{"compound": "strontianite (SrCO3)", "system": "(2 0 1) facet", "method": "DFT (r2SCAN)", "surface energy [J/m²]": 0.59}
{"compound": "Ga4GeO7", "space_group": "Pmn21", "method": "DFT (r2SCAN)", "V/N [Å^3/atom]": 14.4}
{"compound": "monoclinic Bi3O5", "space_group": "C2/m, No. 12", "method": "r2SCAN+rVV10", "V/N [Å^3/atom]": 15.9}
{"compound": "monoclinic Ca4YO10B3", "space_group": "Cm, No. 8", "method": "diffusion Monte Carlo on cohesion (with LDA's fixed nodes, against r2SCAN)", "diffusion Monte Carlo correction to the cohesive energy [eV atom⁻¹]": -0.10}
{"compound": "triclinic SrBa3Sb2O9", "space_group": "P-1, No. 2", "system": "(0 1 0) facet", "method": "DFT (r2SCAN)", "surface energy [J/m²]": 0.98}
{"compound": "brownmillerite In2Sr2O5", "space_group": "Ima2, No. 46", "method": "hybrid DFT (HSE06)", "theoretical minimum direct energy gap [eV]": 2.36, "density [g/cc]": 5.75, "formation energy ΔEcp relative to the most competing phases [meV per atom]": 28}
{"compound": "trigonal VIn2Te4", "space_group": "P-3m1, No. 164", "method": "hybrid DFT (HSE06)", "theoretical minimum direct energy gap [eV]": 1.13}
{"compound": "monoclinic Ru2Mo", "space_group": "C2/m, No. 12", "method": "DFT (r2SCAN)", "minimum plasma energy ħω_p over all directions [eV]": 4.98, "intraband plasma frequency maximised over crystal directions [eV]": 6.33, "Drude plasma frequency for E ∥ a [eV]": 5.11, "ωp,b [eV]": 6.33, "intraband plasma frequency for c-axis polarisation [eV]": 5.19, "RMS Fermi velocity vF,rms [10⁵ m/s]": 4.74}